RhTe2S6 (C2/m) / r2SCAN+rVV10 / elastic constant (C11): 31.0 GPa / elastic constant (C12): 12.5 GPa / elastic constant (C13): 18.9 GPa / elastic constant (C22): 137 GPa / elastic constant (C23): 28.9 GPa / elastic constant (C33): 68.5 GPa
intermetallic V2Fe3Pt4 (No. 12) / r²SCAN / elastic constant (C46): 9.0 GPa
VO2(M2) (No. 12) / r2SCAN+U / elastic constant (C44): 138 GPa / elastic constant (C55): 98.7 GPa / elastic constant (C66): 123 GPa / elastic constant (C15): 29.2 GPa / elastic constant (C25): 25.9 GPa / elastic constant (C35): 34.5 GPa
iron platinum oxide Fe2PtO (No. 5) / r²SCAN / elastic constant (C44): 43.6 GPa / elastic constant (C55): 62.3 GPa / elastic constant (C66): 39.1 GPa / elastic constant (C15): -0.5 GPa / elastic constant (C25): 3.3 GPa / elastic constant (C35): -11.0 GPa
intermetallic CsRbZnSn (No. 11) / r²SCAN / elastic constant (C11): 22.4 GPa / elastic constant (C12): 6.0 GPa / elastic constant (C13): 11.3 GPa / elastic constant (C22): 20.2 GPa / elastic constant (C23): 13.0 GPa / elastic constant (C33): 18.5 GPa
C2H4F2O6Pb2S2 (No. 15) / r2SCAN+rVV10 / elastic constant (C44): 14.7 GPa / elastic constant (C55): 17.0 GPa / elastic constant (C66): 24.8 GPa / elastic constant (C15): 6.0 GPa / elastic constant (C25): 5.6 GPa / elastic constant (C35): 4.7 GPa
intermetallic Ba2MgAg (No. 63) / r²SCAN / elastic constant (C44): 10.6 GPa / elastic constant (C55): -0.1 GPa / elastic constant (C66): 6.1 GPa
C4H6O4Zn (P21/c) / r2SCAN+rVV10 / elastic constant (C11): 19.6 GPa / elastic constant (C12): 9.3 GPa / elastic constant (C13): 8.0 GPa / elastic constant (C22): 34.8 GPa / elastic constant (C23): 3.9 GPa / elastic constant (C33): 15.3 GPa
intermetallic Hf2Ni3PdAl2 (No. 156) / r²SCAN / elastic constant (C11): 265 GPa / elastic constant (C12): 127 GPa / elastic constant (C13): 116 GPa / elastic constant (C33): 260 GPa / elastic constant (C44): 62.9 GPa / elastic constant (C14): 7.4 GPa
TmCoSn (Pnma) / r²SCAN / elastic constant (C11): 131 GPa / elastic constant (C12): 44.5 GPa / elastic constant (C13): 48.7 GPa / elastic constant (C22): 175 GPa / elastic constant (C23): 57.3 GPa / elastic constant (C33): 125 GPa
titanium chloride Ti7Cl16 (No. 14) / r2SCAN+U / elastic constant (C46): -1.7 GPa
cubic antiperovskite Ca3GeO (No. 221) / r²SCAN / elastic constant (C11): 141 GPa / elastic constant (C12): 26.6 GPa / elastic constant (C44): 54.7 GPa